* PdNiGe2 (Pmc21), (010) surface, 18.0 Å film: PBEsol work function φ 4.3 eV
* In2O3 (Pbcn), (010) surface, 8.3 Å film: PBEsol ionization energy 6.4 eV; vs lab value: In2O3 (Ia-3): ionisation energy 8.15 eV
* Pt (Fm-3m): LDA (remark: doubtful) density of electronic states g(E) within roughly 0.4 eV on either side of the Fermi level 1.462 states/eV per atom
* NiCo2S4 (I41/amd), Ge substituting for Co, 1 in 8: PBEsol substitution energy 0.9 eV
* Pb2CdAs2(100) surface (Cmc2_1), 4.5-Å-thick slab: PBEsol ionization energy 3.8 eV
* rutile-type silica(100) surface, 8.5-Å-thick slab: HSE06@PBE ionization energy 10.0 eV; vs lab value: SiO2 (amorphous): ionisation energy 9.4 eV
* zinc germanium nitride (ZnGeN2) (R3m), (11-20) surface plane, 8.1-Å-thick slab: r²SCANh computed band gap 1.2 eV; vs lab value: bulk ZnGeN2 (Pna21): band gap 3.4 eV (direct)
* PdCo3 (P-6m2): PBE computed band gap 0.0 eV